DFT results

formula & symmetry & functional & result \\
\hline
Bi2FeGaO6 & P21/c & r2SCAN+U & electron effective mass 12.00 m_e \\
rhombohedral Na3Sc3PuS8 & R-3m, No. 166 & r2SCAN & electrons per atom (filled shells, Sc 3d) 1.6; electrons per atom (filled shells, Pu 6d) 2.5; electrons per atom (filled shells, Pu 5f) 5.1; band centre from the valence band top (filled shells, Pu 5f) -1.21 eV; electrons per atom (filled shells, S 3p) 4.8; band centre from the valence band top (filled shells, S 3p) -2.20 eV \\
orthorhombic Mn2Pd3Pt3 & Pmmm, No. 47 & r2SCAN & mean Bader charge (Mn) 1.06 e; mean Bader charge (Pd) -0.18 e; mean Bader charge (Pt) -0.52 e \\
NiNpSn2O8 & Cmmm & r2SCAN+U & largest spin moment within a sphere 1.72 μB \\